{"formula": "GaGeO3", "sg": "P-31m", "xc": "an optimally tuned hybrid (PBE-based, with a spin-orbit correction)", "calculated excess of the least direct gap over the band gap, by the optimally tuned hybrid [eV]": 0.08}
{"formula": "Zr₈C₄O₃", "sg": "C2/m, monoclinic", "case": "N at an interstitial site", "xc": "DFT (r2SCAN)", "change of the cell's net moment with one N atom added [μB]": 0.00}
{"formula": "(010)-oriented NbNiB₃ surface", "sg": "Cmcm, orthorhombic", "case": "spin-unpolarized", "xc": "DFT-PBEsol", "surface energy [J/m²]": 1.91}
{"formula": "Ni2NbBO6", "sg": "Pnma", "xc": "hybrid DFT (HSE06)", "formation energy [eV per atom]": -2.23}
{"formula": "Ga3GeAs4", "sg": "I-42m", "xc": "r2SCAN+rVV10", "bulk modulus [GPa]": 62}
{"formula": "potassium trithiotellurite", "sg": "P2₁/c, monoclinic", "xc": "DFT (r2SCAN)", "density [g/cm³]": 2.59, "energy above competing phases [meV/atom]": -74, "cohesive energy [eV/atom]": 3.02}
{"formula": "CuRhSnS₄", "sg": "P4₁22, tetragonal", "xc": "r2SCAN+rVV10", "bulk modulus [GPa]": 101}
{"formula": "(110)-oriented Ag₃HfTe₄ surface", "sg": "P-43m, cubic", "xc": "DFT (r2SCAN)", "surface energy [J/m²]": 0.38}
{"formula": "(10-11)-oriented HfCu₂P₂ surface", "sg": "P-3m1, trigonal", "case": "slab: large", "xc": "DFT (r2SCAN)", "adsorption energy of Cl by r2SCAN [eV]": -1.37}
{"formula": "double perovskite Ca₂LuNbO₆", "xc": "DFT (r2SCAN)", "bulk modulus [GPa]": 157}
{"formula": "(100)-oriented Ta₃Ru₅B₂ surface", "sg": "P4/mbm, tetragonal", "xc": "DFT (r2SCAN)", "surface energy [J/m²]": 3.12}
{"formula": "In4As3P", "sg": "Pmm2", "case": "C on P's site", "xc": "the study of a defect (r2SCAN+rVV10, against HSE06's band edges)", "defect's formation energy in mid-gap, under the growth that favours it [eV]": 2.53, "defect's formation energy in mid-gap on its cheapest site, under the growth that favours it [eV]": 2.53}